| crystal | case | theory | remark | interatomic distance between bonded O and H atoms [Å] | interatomic distance between bonded O and C atoms [Å] | r(H···O) as hydrogen-bond donor [Å] | vertical position with respect to the top non-H surface atom prior to adsorption [Å] |
|---|---|---|---|---|---|---|---|
| amorphous SiO2 with 2.1 OSiMe3 and 2.1 OH per nm² | O atom (in C5H10O2; bonded to H and C; donating an H bond to O) of reacted tBuCOOH (turned into C6H13O2 (with CH3 from the slab, on Si)), coverage 0.69 per nm² | r²SCAN+rVV10 | one small patch, and a learned potential made the glass; the surface is metastable, as it has a lower form; other products may be lower | 0.97 | 1.41 | 1.92 | -0.4 |